{"formula": "indium scandium aluminum nitride (In3ScAl2N6)", "sg": "P31m, trigonal", "case": "Hg_In, on 1 of 9 sublattice sites", "xc": "DFT-r2SCAN", "substitution energy [eV]": 3.8}
{"formula": "niobium chromium nitride (NbCrN)", "sg": "P4/nmm, tetragonal", "case": "Ti_Cr, on 1 of 8 sublattice sites", "xc": "DFT-PBE", "substitution energy [eV]": -0.5}
{"formula": "titanium tantalum carbide (TiTa3C4)", "sg": "Pmmm, orthorhombic", "case": "Hf_Ta (site 2 of 2), on 1 of 12 sublattice sites", "xc": "DFT-PBE", "substitution energy [eV]": -0.6}
{"formula": "ordered Ge0.125Si0.875", "sg": "P3m1, trigonal", "case": "Sn_Ge, on 1 of 4 sublattice sites", "xc": "DFT (LDA)", "remark": "doubtful: it includes the strain energy of another functional's geometry", "substitution energy [eV]": 0.6}
{"formula": "Ga3Al3P2As4", "sg": "P3m1", "case": "Mg substituting for Al (next to 1 As and 3 P), 1 in 9", "xc": "DFT-PBEsol", "remark": "doubtful", "substitution energy [eV]": 0.6}
{"formula": "Ge2SiC", "sg": "P-4m2", "case": "P substituting for Ge, 1 in 16", "xc": "SevenNet-0 (machine-learned potential)", "remark": "doubtful: it relaxed to a cell whose proportions differ from the given one's by over 8%", "substitution energy [eV]": -0.4}
{"formula": "SnSi2Ge3", "sg": "P3m1", "case": "Ga substituting for Sn, 1 in 4", "xc": "DFT-PBEsol", "substitution energy [eV]": -0.4}
{"formula": "RbLaS2", "sg": "R-3m", "case": "Y substituting for La, 1 in 7", "xc": "rev-vdW-DF2", "remark": "doubtful: it includes the strain energy of another functional's geometry", "substitution energy [eV]": 0.0}
{"formula": "cobalt palladium nickel silicide (CoPdNiSi6)", "sg": "P3m1, trigonal", "case": "Pt_Ni, on 1 of 4 sublattice sites", "xc": "SevenNet-0 (machine-learned potential)", "substitution energy [eV]": 0.0}
{"formula": "yttrium scandium boride (YSc3B8)", "sg": "P6/mmm, hexagonal", "case": "S_B (site 1 of 2), on 1 of 16 sublattice sites", "xc": "DFT-PBEsol", "remark": "doubtful", "substitution energy [eV]": 0.0}
{"formula": "WMo3S3Se5", "sg": "P3m1", "case": "As substituting for S (site 3 of 3), 1 in 9", "xc": "LAK", "remark": "doubtful: it includes the strain energy of another functional's geometry", "substitution energy [eV]": 1.8}
{"formula": "tungsten molybdenum silicide (W2MoSi6)", "sg": "Fmmm, orthorhombic", "case": "Ge_Si (next to 3 Mo, 5 Si and 2 W), on 1 of 18 sublattice sites", "xc": "DFT-r2SCAN", "substitution energy [eV]": 0.7}